[r2SCAN] hafnium zirconium niobium oxide (HfZr2NbO8) in Cm (remark: doubtful): density of states within about 0.4 eV of the Fermi level = 0.253 states/eV per atom
[MEAM (force field)] α-Ti: bulk modulus = 110 GPa [expt.: bulk modulus = 105.1 GPa (α (hcp))]
[PET-MAD-S 1.6 (machine-learned potential)] ordered Cd0.5Zn0.5Se0.5Te0.5 in Pmm2, ε_biax = -1% in the (001) plane: lowest optical phonon at the zone centre (negative if imaginary) = 50.43 cm⁻¹
[PBE] Sr-Au compound Sr3Au2 in R-3: density of states within about 0.4 eV of the Fermi level = 0.660 states/eV per atom